First-principles data

Task: estimate the ωB97X-D3(BJ) result for the transition state of the gas-phase reaction C6H5NH2 + cyclo[OSiH2OSiH2] → C6H5NHSiH2OSiH2OH (singlet path; second reactant: a molecular model of a siloxane ring of two Si; surface modeled: silica).
Answer: imaginary frequency magnitude 224 cm^-1 and net charge of the first reactant fragment from Hirshfeld population analysis 0.37 e